Calculated properties

Within the RPA on formation and cohesion (on r2SCAN's orbitals), Be2AsN3 [Cmc21] is found to have a formation energy by the RPA of -0.70 eV per atom and a cohesive energy by the RPA of 4.62 eV per atom.
Within the RPA on formation and cohesion (on r2SCAN's orbitals), Cs4CuAlTe4 [I222] is found to have a formation energy by the RPA of -1.07 eV per atom.
LiF [P6_3/mmc] was studied in the RPA on formation and cohesion (on r2SCAN's orbitals), where its formation energy by the RPA equals -3.12 eV per atom and its cohesive energy by the RPA equals 4.20 eV per atom. When LiF (Fm-3m) is measured, the cohesive energy is 854.33 kJ/mol, or 4.4273 eV per atom (298.15 K, atomisation enthalpy at 298 K). When LiF (rock-salt, Fm-3m) is measured, the formation enthalpy is -146.3 kcal/mol.
Within the RPA on formation and cohesion (on r2SCAN's orbitals), hexagonal Fe3Sn (remark: from white Sn) is found to have a formation energy by the RPA of 0.00 eV per atom.
CaB2C2 [I4/mcm] was studied in the RPA on formation and cohesion (on r2SCAN's orbitals), where its formation energy by the RPA equals -0.42 eV per atom and its cohesive energy by the RPA equals 5.81 eV per atom.
Within the RPA on formation and cohesion (on r2SCAN's orbitals), beta-KrF2 is found to have a formation energy by the RPA of 0.06 eV per atom and a cohesive energy by the RPA of 0.42 eV per atom. As measured, KrF2 (solid) has a formation enthalpy of 0.0649 eV/atom (298 K).
SrTl2 [P6_3/mmc] was studied in the RPA on formation and cohesion (on r2SCAN's orbitals), where its formation energy by the RPA equals -0.35 eV per atom and its cohesive energy by the RPA equals 2.34 eV per atom.
Within the RPA on formation and cohesion (on r2SCAN's orbitals), VN [P6_3/mmc] is found to have a formation energy by the RPA of -1.09 eV per atom. In experiments on VN (B1, Fm-3m), the formation enthalpy is -217.3 kJ/mol.